{"compound": "orthorhombic AgRuSn4", "space_group": "Fmmm", "method": "PBEsol", "electronic density of states near the Fermi level (within about 0.4 eV) [states/eV per atom]": 0.378}
{"compound": "trigonal Al2NbO9Sr3", "space_group": "P-3m1", "system": "neutral Nb-on-Al antisite (Nb_Al), 45-atom supercell", "method": "HSE06", "electronic density of states near the Fermi level (within about 0.4 eV) [states/eV per atom]": 0.213}